DFT results

Formula & Space group & Case & Functional & Remark & Minimum optical phonon frequency ω$_{min}$ at the Γ point (imaginary modes negative) [1/cm] \\
\hline
COS & R3m & at 1.5 GPa & optB88-vdW & - & 135.9 \\
CaZrIrAl & F$\bar{4}$3m & - & MACE-MPA-0 (machine-learned potential) & - & 120.2 \\
CuGaSTe & Cc & - & GGA-PBEsol & - & 67.49 \\
V$_{2}$Al & I4/mmm & - & r²SCAN & - & 275.6 \\
InGa3P2Sb2 & Cmm2 & - & MACE-MPA-0 (machine-learned potential) & - & 55.50 \\
Cs$_{4}$KCuO$_{2}$Se & P4/mmm & - & SevenNet-l3i5 (machine-learned potential) & - & -31.86 \\
Co$_{2}$Ni & C2/m & - & SevenNet-0 (machine-learned potential) & - & 150.5 \\
Zr$_{2}$Au$_{2}$Al$_{3}$Ga & Fmmm & - & PET-MAD-S 1.6 (machine-learned potential) & - & 49.47 \\
MnFe$_{2}$Pt$_{2}$Ni$_{5}$ & P4mm & - & PET-OMat-S (machine-learned potential) & - & 48.09 \\
YTiVIr$_{2}$ & I$\bar{4}$m2 & - & PET-OMAD-S (machine-learned potential) & - & 106.5 \\
Nb$_{2}$InO$_{6}$ & C2/m & - & SevenNet-0 (machine-learned potential) & - & 27.42 \\
Pb2HgSe2Cl2 & C2/m & - & SevenNet-l3i5 (machine-learned potential) & - & 20.87 \\
AmOCl & - & sheet & r²SCAN & doubtful & 76.63 \\
Hf2Mn3Ni & R-3m & - & PET-OMat-S (machine-learned potential) & - & 117.5 \\
Ni$_{5}$Au & P4/mmm & - & PET-OMat-S (machine-learned potential) & - & 74.78 \\
AgBGeO$_{4}$ & I$\bar{4}$ & - & MACE-MPA-0+D3(BJ) (machine-learned potential) & - & 85.01 \\